Computed values

We ran r²SCAN on Cu6BiPS8 (F-43m, No. 216) and found that its density of states within about 0.4 eV of the Fermi level is 0.373 states/eV per atom and its energy of mixing from Cu3BiS4 and Cu3PS4 in the P-43m structure is 48.07 meV/atom.